Ti2InN (space group P63/mmc) / HSEsol / calculated band gap 0.0 eV [experiment: band gap = 0 eV (Cr2AlC type, a metal, no gap)]
AuSn (space group P21/m) / HISS (remark: doubtful: it includes the strain energy of another functional's geometry) / total-energy difference E − E_P63/mmc 56.18 meV per atom
SnCGeSi5 (space group Pmm2), +2.25% shear strain between [001] and [010] / hybrid DFT (HSE06) / calculated band gap 0.0 eV
Ti2SnN (space group R-3m), on the lattice of Ti2GeN / hybrid DFT (HSE06) / electronic density of states near the Fermi level (within about 0.2 eV) 0.499 states/eV per atom / average Fermi velocity 5.230 10⁵ m/s